Within DFT (PBEsol), AuZn4Al5 in Cm is found to have a mass density of 5.815 g/cm3, an average nearest-neighbor distance ⟨dNN⟩ of 2.579 Å, a lattice parameter a of 11.72 Å, a unit-cell parameter b of 3.985 Å, a cell length c of 8.488 Å and a conventional unit cell angle β of 121.2 degrees.

GaAl₅P₅N in Cm was studied in DFT (PBE), where its mass density equals 2.741 g/cm3, its average nearest-neighbor distance ⟨dNN⟩ equals 2.233 Å, its lattice parameter a equals 16.32 Å, its unit-cell parameter b equals 3.760 Å, its cell length c equals 7.583 Å and its conventional unit cell angle β equals 103.5 degrees.

HfSiCSn in P3m1 was studied in DFT (PBE), where its mass density equals 7.369 g/cm3, its average nearest-neighbor distance ⟨dNN⟩ equals 2.140 Å, its lattice parameter a equals 3.348 Å, its cell length c equals 7.832 Å and its average distance from the Hf site to its 4 nearest neighbors equals 2.859 Å.

Sb₄GaVSe₁₀ in Cm was studied in DFT (PBE), where its mass density equals 4.901 g/cm3, its average nearest-neighbor distance ⟨dNN⟩ equals 2.498 Å, its lattice parameter a equals 7.351 Å, its unit-cell parameter b equals 18.69 Å, its cell length c equals 6.895 Å and its conventional unit cell angle β equals 91.21 degrees.